At the GGA-PBEsol level, sigma-9 (114)[1-10] symmetric tilt grain boundary in bcc W containing Mo (Γ = 1/0.85 atoms/nm²) (remark: the same calculation in r2SCAN missed its lab check) shows an E_seg,min (from a bulk W substitutional site, negative if bound) of -0.16 eV.

According to r²SCAN, F at the coincidence interface of W(001) with TiN(001) (substituting for W 1.3 Å from the interface plane, one solute atom per 0.80 nm², matched at 8:9 surface cells, rotated by 45°, TiN strained by -0.2% and -0.2%) (remark: not checked against measurements; an idealized interface, with no sites tried inside the TiN; the solute relaxes over 1 Å off that site) has an E_seg vs. substitutional solute in bulk W (E_seg < 0: segregation favored) of -5.13 eV.